{"formula": "Sc₅Re₂C₇ (scandium rhenium carbide)", "sg": "Cmmm, #65", "xc": "r²SCAN", "Sc 3d PDOS per atom integrated over occupied states": 1.8, "scandium 3d band centre (filled states only, Fermi level at zero) [eV]": -3.05, "Re 5d PDOS per atom integrated over occupied states": 5.6, "rhenium 5d band centre (filled states only, Fermi level at zero) [eV]": -3.79, "C 2p PDOS per atom integrated over occupied states": 3.3, "carbon 2p band centre (filled states only, Fermi level at zero) [eV]": -4.42}
{"formula": "C₁₈H₁₆CuNa₂O₁₆", "sg": "P-1, #2", "xc": "r2SCAN+rVV10", "Cu 3d PDOS per atom integrated over occupied states": 9.3, "Cu 3d-band center vs. VBM (occupied states) [eV]": -2.08, "H 1s PDOS per atom integrated over occupied states": 0.5, "H 1s-band center vs. VBM (occupied states) [eV]": -6.72, "C 2p PDOS per atom integrated over occupied states": 2.4, "C 2p-band center vs. VBM (occupied states) [eV]": -5.12}
{"formula": "Mg₂NH", "sg": "I4₁/amd, #141", "xc": "r²SCAN", "N 2p PDOS per atom integrated over occupied states": 5.1, "N 2p-band center vs. VBM (occupied states) [eV]": -1.34, "H 1s PDOS per atom integrated over occupied states": 1.7, "H 1s-band center vs. VBM (occupied states) [eV]": -3.34}
{"formula": "Cu-Ag-Au compound Cu₄Ag₃Au₂", "sg": "C2/m, #12", "xc": "r²SCAN", "Cu 3d PDOS per atom integrated over occupied states": 9.8, "copper 3d band centre (filled states only, Fermi level at zero) [eV]": -2.48, "Ag 4d PDOS per atom integrated over occupied states": 9.9, "silver 4d band centre (filled states only, Fermi level at zero) [eV]": -5.02, "Au 5d PDOS per atom integrated over occupied states": 9.8, "gold 5d band centre (filled states only, Fermi level at zero) [eV]": -4.79}